DFT results

Compound & Symmetry & Functional & net magnetic moment μ [Bohr magnetons per atom] \\
\hline
SrMoO3 & P-1 & r2SCAN+U & 0.00 \\
Ba5PuN4F2 & Amm2 & r2SCAN & 0.33 \\
Ti3V3Sb2 & Pmm2 & r2SCAN & 0.00 \\
RbIn2UBr6 & R3 & r2SCAN+U & 0.30 \\
Cr5Te2Se6 & C2/m & r2SCAN & 1.09 \\
Gd3SiI3 & I4132 & r2SCAN+rVV10 & 0.03 \\
MnZnGa & Cmcm & r2SCAN & 0.00 \\
Ca2Ir3O9 & Im-3 & r2SCAN & 0.00 \\
TiVMn2 & P4/mmm & r2SCAN & 0.27 \\
Sc2MnZn16 & R3m & r2SCAN & 0.00 \\
Rb2LiCoF6 & Immm & r2SCAN+U & 0.00 \\
MnPd3Cu4 & I4/mmm & r2SCAN & 0.00 \\
Na3V(BO3)(PO4) & P21/m & r2SCAN+U & 0.15 \\
MgInVS4 & Imma & r2SCAN & 0.00 \\
Fe3TiSb2(PO4)6 & P1 & r2SCAN+U & 0.11 \\
CoPdPt2 & R3m & r2SCAN & 0.80 \\
Gd2AgHg & Fm-3m & r2SCAN & 0.00 \\
MnInGaF6 & P312 & r2SCAN+U & 0.56 \\
TiAuIn2 & P4/mmm & r2SCAN & 0.00 \\
YSc3 & Cmcm & r2SCAN & 0.68 \\
BaSr4Ni & C2/c & r2SCAN & 0.03 \\
Na2MgCrH6 & P4/mmm & r2SCAN & 0.00 \\
CrTa2SeS5 & Cm & r2SCAN+rVV10 & 0.22 \\
K2PaNp2Se6 & C2/m & r2SCAN+rVV10 & 0.00 \\